formula; space group; functional; remark; hole mass (harmonic mean over directions) [m_e]
Ba2Sr2PbGeS8; Pm; mBJ; doubtful; 0.676